We ran PBEsol on CsMgIrCl6 in P312 (remark: without LO-TO splitting) and found that its maximum zone-center phonon frequency (no LO-TO splitting) is 330 1/cm.
When MoFe4Au in F-43m is calculated with EAM (force field) (remark: without LO-TO splitting), the maximum zone-center phonon frequency (no LO-TO splitting) is 433 1/cm.
We ran MACE-MPA-0 (machine-learned potential) on NbMo7 in P4/mmm (remark: without LO-TO splitting) and found that its maximum zone-center phonon frequency (no LO-TO splitting) is 252 1/cm.
We ran PET-MAD-S 1.6 (machine-learned potential) on PbSr4O5 in C2/m (remark: without LO-TO splitting) and found that its maximum zone-center phonon frequency (no LO-TO splitting) is 392 1/cm.
We ran optB88-vdW on NbMo in Pm-3m (-3% uniaxial strain along [110]) (remark: without LO-TO splitting) and found that its maximum zone-center phonon frequency (no LO-TO splitting) is 253 1/cm.
When Sr2RuAgZn6 in C2/m is calculated with PET-MAD-S 1.6 (machine-learned potential) (remark: without LO-TO splitting), the maximum zone-center phonon frequency (no LO-TO splitting) is 302 1/cm.
When Na2SiSe3 in P2_1/c is calculated with MACE-MPA-0 (machine-learned potential) (remark: without LO-TO splitting), the maximum zone-center phonon frequency (no LO-TO splitting) is 474 1/cm.
When Ba2HfSTe2Se in Immm is calculated with PET-MAD-S 1.6 (machine-learned potential) (remark: without LO-TO splitting), the maximum zone-center phonon frequency (no LO-TO splitting) is 285 1/cm.
When Al4BSb5 in I-4m2 is calculated with PET-OMAD-S (machine-learned potential) (remark: without LO-TO splitting), the maximum zone-center phonon frequency (no LO-TO splitting) is 479 1/cm.
We ran r2SCAN+D3(BJ) on C4Cl3CoO4Ge in R3 (at 2 GPa) (remark: without LO-TO splitting) and found that its maximum zone-center phonon frequency (no LO-TO splitting) is 2182 1/cm.
When C5H4N2O3S2 in P-1 (at 0.5 GPa) is calculated with r2SCAN+D3(BJ) (remark: without LO-TO splitting), the maximum zone-center phonon frequency (no LO-TO splitting) is 3553 1/cm.
When InGa6N7 in R3m is calculated with MACE-MPA-0 (machine-learned potential) (remark: without LO-TO splitting), the maximum zone-center phonon frequency (no LO-TO splitting) is 696 1/cm.